Computed values

VSe2 (space group P63/mmc), sheet, 1 layer / r2SCAN+D3(BJ) / cleavage energy Ecl: 0.46 J m-2
trigonal ordered SnTe₀.₂₅S₁.₇₅ (space group P3m1), 2D sheet, 1-layer-thick film / DFT (LDA) / cleavage energy Ecl: 0.22 J m-2
monoclinic TaMoReSe₆ (space group Cm), 2D sheet, 2-layer slab / rVV10 / cleavage energy Ecl: 0.48 J m-2
orthorhombic BiSbSe₃ (space group Pmn2₁), 2D sheet, 1-layer-thick film / PET-OMat-S+D3(BJ) (machine-learned potential) / cleavage energy Ecl: 0.53 J m-2
rhombohedral GeRhTe₃ (space group R3̄), 2D sheet, 1-layer-thick film / r2SCAN+D3(BJ) / cleavage energy Ecl: 0.36 J m-2
Pb2CdO2I2 (space group C2/m), sheet, 1 layer / r2SCAN+rVV10 / cleavage energy Ecl: 0.35 J m-2
monoclinic HfTa₂TiSe₈ (space group Cm), 2D sheet, 1-layer-thick film / rVV10 / cleavage energy Ecl: 0.46 J m-2
monoclinic HfSn₃S₄Se₄ (space group Cm), 2D sheet, 1-layer-thick film / HSE06+D3 / cleavage energy Ecl: 0.21 J m-2
triclinic CuC₃NH₄I (space group P1̄), 2D sheet, 1-layer-thick film / r2SCAN+D3(BJ) / cleavage energy Ecl: 0.23 J m-2
rhombohedral ScHCl (space group R3̄m), 2D sheet, 3-layer slab / rVV10 / cleavage energy Ecl: 0.32 J m-2
monoclinic ZrTeSe₄ (space group C2/m), 2D sheet, 1-layer-thick film / r2SCAN+D3(BJ) / cleavage energy Ecl: 0.33 J m-2
rhombohedral Zr₃TaSe₈ (space group R3̄m), 2D sheet, 1-layer-thick film / rVV10 / cleavage energy Ecl: 0.37 J m-2